[GGA-PBEsol] NbSiC2 [R3m]: mean atomic volume = 12.3 Å³ per atom
[GGA-PBEsol] Fe2PtNi [Pmmm], +1.6% isotropic strain within the (010) plane: maximum first-shell bond length around platinum = 2.651 Å, lattice strain perpendicular to the (010) planes = -1.771 %
[PBEsol+D3(BJ)] Al4TeSeS2 [P3m1]: calculated energy gap = 0.20 eV
[AM05] K2CuNbO4 [P-6m2]: calculated energy gap = 0.00 eV
[PET-OMAD-S (machine-learned potential)] W2NbCN2 [P3m1]: lowest zone-center optical phonon frequency (negative if imaginary) = 103.0 cm^-1
[GGA-PBE] Zn2STe [P63mc], P3m1 order with 50% unlike pairs: volumetric mass density = 4.904 g/cc, mean nearest-neighbour (NN) spacing = 2.441 Å
[revPBE] TaSiC2 [P3m1]: near-Fermi-level density of states (DOS, window half-width ≈ 0.4 eV) = 0.188 states/eV per atom
[AM05] ordered Hf0.5Zr0.5O2 [R-3m]: calculated energy gap = 3.37 eV